Calculations on the reaction Hf(MeCp)2Me2 → Hf(MeCp)Me2* + MeCp* (Hf(MeCp)2Me2 = dimethylbis(methylcyclopentadienyl)hafnium) on Cu (111), bare (at a gas pressure of 10 Pa, in a 1.48 nm² simulation cell) with transition-state theory on optB88-vdW//r²SCAN+rVV10 (remark: r2SCAN+rVV10 missed its lab check on sticking probabilities; the product can fall back, so it assumes a further step that takes 1 s; the saddle may be that of another motion; with estimated vibrations) yield a log10(net TOF / s⁻¹) at 150 °C, without competing reactions of -8.1, a log10(net TOF / s⁻¹) at 250 °C, without competing reactions of -7.2, a log10(net TOF / s⁻¹) at 350 °C, without competing reactions of -8.0 and a log10(net TOF / s⁻¹) at 450 °C, without competing reactions of -8.8.